{"compound": "NiPdSi", "space_group": "P4/nmm", "method": "DFT-r2SCAN", "mass per unit volume [g/cm3]": 8.51, "E_coh per atom [eV/atom]": 5.12, "total DOS at the Fermi energy [per eV per atom]": 0.134}
{"compound": "YNi2Ga", "space_group": "P63/mmc", "method": "DFT-r2SCAN", "mass per unit volume [g/cm3]": 7.02, "energy above the convex hull of competing phases [meV/atom]": 11, "E_coh per atom [eV/atom]": 4.62, "total DOS at the Fermi energy [per eV per atom]": 0.53}
{"compound": "Mn2CoGa", "space_group": "No. 225", "method": "DFT-r2SCAN", "mass per unit volume [g/cm3]": 7.61, "energy above the convex hull of competing phases [meV/atom]": 8, "E_coh per atom [eV/atom]": 3.77, "total DOS at the Fermi energy [per eV per atom]": 0.40}
{"compound": "Fe9Co2", "space_group": "No. 12", "method": "DFT-r2SCAN", "mass per unit volume [g/cm3]": 8.11, "energy above the convex hull of competing phases [meV/atom]": 19, "E_coh per atom [eV/atom]": 4.76, "total DOS at the Fermi energy [per eV per atom]": 0.49}
{"compound": "AgCdAlTe3", "space_group": "Cm", "method": "r2SCAN+rVV10", "mass per unit volume [g/cm3]": 5.50, "energy above the convex hull of competing phases [meV/atom]": 20, "E_coh per atom [eV/atom]": 3.04}
{"compound": "hcp Ru", "space_group": "No. 194", "method": "DFT-r2SCAN", "mass per unit volume [g/cm3]": 12.44, "E_coh per atom [eV/atom]": 6.30, "total DOS at the Fermi energy [per eV per atom]": 0.773, "expt.": "density 12.2 g/cm³ (hexagonal close packed), cohesive energy 651 kJ/mol, or 6.75 eV per atom (enthalpy of atomization at 298 K)"}
{"compound": "MnPd5H4", "space_group": "No. 65", "method": "DFT-r2SCAN", "mass per unit volume [g/cm3]": 9.80, "energy above the convex hull of competing phases [meV/atom]": 15, "E_coh per atom [eV/atom]": 3.50, "total DOS at the Fermi energy [per eV per atom]": 0.16}
{"compound": "1T-Nb2CS2", "method": "vdW-DF3-opt2", "mass per unit volume [g/cm3]": 5.49, "energy above the convex hull of competing phases [meV/atom]": 11, "total DOS at the Fermi energy [per eV per atom]": 0.27}
{"compound": "Cs2ZnTe2", "space_group": "No. 72", "method": "r2SCAN+rVV10", "mass per unit volume [g/cm3]": 4.65, "energy above the convex hull of competing phases [meV/atom]": -49, "E_coh per atom [eV/atom]": 2.73}
{"compound": "Ag2Mn3(P2O7)2", "space_group": "No. 2", "method": "r2SCAN+U", "mass per unit volume [g/cm3]": 4.42, "energy above the convex hull of competing phases [meV/atom]": -4}
{"compound": "Li4Ni3Co(PO4)4", "space_group": "No. 6", "method": "r2SCAN+U", "mass per unit volume [g/cm3]": 3.85, "energy above the convex hull of competing phases [meV/atom]": 1}
{"compound": "TbRh3B2", "space_group": "P6/mmm", "system": "no spin", "method": "DFT-r2SCAN", "mass per unit volume [g/cm3]": 10.35, "total DOS at the Fermi energy [per eV per atom]": 0.358}